DFT results

* Cs₄NaLi₃Si₂O₈ in P1: GGA-PBE mixing enthalpy with respect to P1̄ Cs₂Li₂SiO₄ and P1̄ Cs₂Na₂SiO₄ 14.24 meV atom⁻¹